InAlP2 [No. 115], electrons in the conduction band
functional: r²SCAN + SOC
Seebeck coefficient at 300 K (doping 1e+18 per cm³): -450 μV/K
Seebeck coefficient at 300 K (doping 1e+19 per cm³): -267 μV/K
Seebeck coefficient at 300 K (doping 1e+20 per cm³): -129 μV/K
Seebeck coefficient at 300 K (doping 1e+21 per cm³): -41 μV/K